Calculated properties

## La2SbTe in Cmme
DFT-PBEsol results
formation energy: -1.47 eV per atom

## strontium orthostannate (Sr2SnO4) in Cmce
SevenNet-0 (machine-learned potential) results
formation energy: -2.43 eV per atom

## Y3PS2 in C2/c
optB88-vdW results
remark: doubtful: it includes the strain energy of another functional's geometry
formation energy: -2.25 eV per atom

## MgRuAgIn in P-42m
SCAN+rVV10 results
remark: doubtful: it includes the strain energy of another functional's geometry
formation energy: -0.10 eV per atom

## GaAl2B2Sb5 in R3m
r2SCAN-L results
formation energy: 0.14 eV per atom

## cubic antiperovskite Ca3SnO
DFT-r2SCAN results
formation energy: -1.82 eV per atom

## Ta5WV4 in P4/mmm
DFT-r2SCAN results
formation energy: 0.01 eV per atom

## Mg6ZnAl in P4/mmm
DFT (LDA) results
remark: doubtful: it includes the strain energy of another functional's geometry
formation energy: 0.01 eV per atom

## CuSn4 in P3_121
r2SCAN+rVV10 results
formation energy: 0.12 eV per atom

## Sr2Ag2CoO2Se2 in I4/mmm
DFT-r2SCAN results
remark: doubtful: it includes the strain energy of another functional's geometry
formation energy: -1.46 eV per atom

## BaHSI in P6_3mc
DFT-r2SCAN results
formation energy: -1.55 eV per atom

## Sr2Ag2TiSe5 in C2/m
DFT-r2SCAN results
formation energy: -1.32 eV per atom

## IrCu12Ga3 in P4/mmm
SevenNet-0 (machine-learned potential) results
formation energy: -0.04 eV per atom

## CdZnSeTe in R3m
DFT-r2SCAN results
formation energy: -0.60 eV per atom

## BeNa2SiTeSe3 in P1
DFT-HSE06 results
remark: doubtful: it includes the strain energy of another functional's geometry
formation energy: -0.84 eV per atom

## In3Al2N4Sb in R3m
SevenNet-l3i5 (machine-learned potential) results
formation energy: -0.07 eV per atom